Calculated properties

r2SCAN run on HgAl3GaSb4Te (Pm, No. 6) finished: mean distance from Ga to its 4 nearest neighbours = 2.678 Å, mean distance from Al to its 4 nearest neighbours = 2.679 Å